According to Boltzmann equation in r²SCAN+U+rVV10, trigonal FeIrBr$_6$ (No. 163) has a wave-like tunneling fraction of the lattice thermal conductivity at room temperature from the Boltzmann transport equation with r2SCAN+U of 3.35 % and a frequency-normalised mean phonon broadening at room temperature in r2SCAN+U with van der Waals interactions of 1.2 %.
According to Boltzmann equation in r²SCAN+U, triclinic Li$_3$Ni$_5$O$_{10}$ (No. 1) has a wave-like tunneling fraction of the lattice thermal conductivity at room temperature from the Boltzmann transport equation with r2SCAN+U of 7.10 % and a r2SCAN+U average phonon linewidth-to-frequency ratio at room temperature of 1.8 %.
At the Boltzmann equation in r²SCAN+U level, monoclinic KCrV$_2$O$_7$ (No. 13) shows a wave-like tunneling fraction of the lattice thermal conductivity at room temperature from the Boltzmann transport equation with r2SCAN+U of 9.97 % and a r2SCAN+U BTE mode-averaged phonon linewidth normalized by frequency at room temperature of 1.76 %.
At the Boltzmann equation in r²SCAN+U level, orthorhombic Mg$_2$Ni$_3$O$_5$ (No. 71) shows a wave-like tunneling fraction of the lattice thermal conductivity at room temperature from the Boltzmann transport equation with r2SCAN+U of 1.69 % and a r2SCAN+U average phonon linewidth-to-frequency ratio at room temperature of 1.1 %.